Q: What does r2SCAN meta-GGA give for Sr2NiNpS5 [Cmc21]?
A: The energy above hull (E_hull) is 34 meV atom⁻¹, the atomization energy per atom is 4.85 eV/atom, the calculated density is 4.91 g/cm3 and the formation enthalpy with spin-orbit coupling is -1.802 eV/atom.